{"formula": "BiScRuO6", "sg": "P-31c, #163", "xc": "r²SCAN", "mean atoms-in-molecules (AIM) basin volume for Bi [Å^3]": 15.9, "mean atoms-in-molecules (AIM) basin volume for Sc [Å^3]": 8.2, "mean atoms-in-molecules (AIM) basin volume for Ru [Å^3]": 9.7, "mean atoms-in-molecules (AIM) basin volume for O [Å^3]": 13.2}
{"formula": "C16H12Cl2OS", "sg": "P21, #4", "xc": "r2SCAN+rVV10", "mean atoms-in-molecules (AIM) basin volume for C [Å^3]": 10.2, "mean atoms-in-molecules (AIM) basin volume for H [Å^3]": 6.1, "mean atoms-in-molecules (AIM) basin volume for O [Å^3]": 17.5, "mean atoms-in-molecules (AIM) basin volume for S [Å^3]": 24.6, "mean atoms-in-molecules (AIM) basin volume for Cl [Å^3]": 29.5}
{"formula": "Sc2MnFe3", "sg": "P63/mmc, #194", "xc": "r²SCAN", "mean atoms-in-molecules (AIM) basin volume for Sc [Å^3]": 11.3, "mean atoms-in-molecules (AIM) basin volume for Mn [Å^3]": 16.1, "mean atoms-in-molecules (AIM) basin volume for Fe [Å^3]": 17.0}
{"formula": "Mn2PtAl", "sg": "I-4m2, #119", "xc": "r²SCAN", "mean atoms-in-molecules (AIM) basin volume for Mn [Å^3]": 12.1, "mean atoms-in-molecules (AIM) basin volume for Pt [Å^3]": 25.3, "mean atoms-in-molecules (AIM) basin volume for Al [Å^3]": 7.8}
{"formula": "Ca2MnRh4P3", "sg": "P-4m2, #115", "xc": "r²SCAN", "mean atoms-in-molecules (AIM) basin volume for Ca [Å^3]": 12.4, "mean atoms-in-molecules (AIM) basin volume for Mn [Å^3]": 11.9, "mean atoms-in-molecules (AIM) basin volume for Rh [Å^3]": 18.5, "mean atoms-in-molecules (AIM) basin volume for P [Å^3]": 16.9}
{"formula": "Ca2AgAu3Ga4", "sg": "P-4m2, #115", "xc": "r²SCAN", "mean atoms-in-molecules (AIM) basin volume for Ca [Å^3]": 14.6, "mean atoms-in-molecules (AIM) basin volume for Ag [Å^3]": 21.6, "mean atoms-in-molecules (AIM) basin volume for Au [Å^3]": 27.7, "mean atoms-in-molecules (AIM) basin volume for Ga [Å^3]": 17.1}
{"formula": "C16H24Cl2N2O4", "sg": "P-1, #2", "xc": "r2SCAN+rVV10", "mean atoms-in-molecules (AIM) basin volume for C [Å^3]": 8.0, "mean atoms-in-molecules (AIM) basin volume for H [Å^3]": 5.5, "mean atoms-in-molecules (AIM) basin volume for O [Å^3]": 16.2, "mean atoms-in-molecules (AIM) basin volume for N [Å^3]": 10.1, "mean atoms-in-molecules (AIM) basin volume for Cl [Å^3]": 27.9}
{"formula": "HfCoSn", "sg": "P-62m, #189", "xc": "r²SCAN", "mean atoms-in-molecules (AIM) basin volume for Hf [Å^3]": 14.6, "mean atoms-in-molecules (AIM) basin volume for Co [Å^3]": 16.5, "mean atoms-in-molecules (AIM) basin volume for Sn [Å^3]": 20.5}
{"formula": "Ta3W4", "sg": "I4/mmm, #139", "xc": "r²SCAN", "mean atoms-in-molecules (AIM) basin volume for Ta [Å^3]": 15.5, "mean atoms-in-molecules (AIM) basin volume for W [Å^3]": 17.6}
{"formula": "Mg2TiNbN4", "sg": "P2/m, #10", "xc": "r²SCAN", "mean atoms-in-molecules (AIM) basin volume for Mg [Å^3]": 4.6, "mean atoms-in-molecules (AIM) basin volume for Ti [Å^3]": 7.5, "mean atoms-in-molecules (AIM) basin volume for Nb [Å^3]": 9.9, "mean atoms-in-molecules (AIM) basin volume for N [Å^3]": 13.6}
{"formula": "Ba5ZnI4", "sg": "I4/m, #87", "xc": "r2SCAN+rVV10", "mean atoms-in-molecules (AIM) basin volume for Ba [Å^3]": 32.6, "mean atoms-in-molecules (AIM) basin volume for Zn [Å^3]": 53.0, "mean atoms-in-molecules (AIM) basin volume for I [Å^3]": 51.1}
{"formula": "RbMgHgBr5", "sg": "C2/c, #15", "xc": "r2SCAN+rVV10", "mean atoms-in-molecules (AIM) basin volume for Rb [Å^3]": 28.7, "mean atoms-in-molecules (AIM) basin volume for Mg [Å^3]": 6.1, "mean atoms-in-molecules (AIM) basin volume for Hg [Å^3]": 26.4, "mean atoms-in-molecules (AIM) basin volume for Br [Å^3]": 39.2}
{"formula": "YMg3Cu8", "sg": "R3m, #160", "xc": "r²SCAN", "mean atoms-in-molecules (AIM) basin volume for Y [Å^3]": 15.2, "mean atoms-in-molecules (AIM) basin volume for Mg [Å^3]": 6.4, "mean atoms-in-molecules (AIM) basin volume for Cu [Å^3]": 17.8}
{"formula": "Ba2Pd5Ge4", "sg": "Fmmm", "xc": "r²SCAN", "mean atoms-in-molecules (AIM) basin volume for Ba [Å^3]": 26.7, "mean atoms-in-molecules (AIM) basin volume for Pd [Å^3]": 21.3, "mean atoms-in-molecules (AIM) basin volume for Ge [Å^3]": 18.9}
{"formula": "CsAc(SeO3)2", "sg": "C2/c, #15", "xc": "r²SCAN", "mean atoms-in-molecules (AIM) basin volume for Cs [Å^3]": 35.9, "mean atoms-in-molecules (AIM) basin volume for Ac [Å^3]": 21.9, "mean atoms-in-molecules (AIM) basin volume for Se [Å^3]": 16.6, "mean atoms-in-molecules (AIM) basin volume for O [Å^3]": 17.6}
{"formula": "NaScAt4", "sg": "P2/m, #10", "xc": "r2SCAN+rVV10", "mean atoms-in-molecules (AIM) basin volume for Na [Å^3]": 9.9, "mean atoms-in-molecules (AIM) basin volume for Sc [Å^3]": 12.3, "mean atoms-in-molecules (AIM) basin volume for At [Å^3]": 53.2}